First-principles data

β-Si3N4(0001) with 6.0 NH2 and 6.0 NH per nm², band of the antisymmetric N-H stretch of hydrogen-bonded NH2 bonded to two Si (one mode per cell) at the reacting site after the step N-MoCl4* + NH3 → N-MoCl3(NH2)* + HCl (earlier: MoCl5 binds at N-H and loses Cl as HCl; one surface proton had also moved), 1.5 nm² cell; GGA-PBEsol (remark: such values missed their lab check in r2SCAN+rVV10; the product may have lower forms); band position (harmonic approximation): 2574 cm⁻¹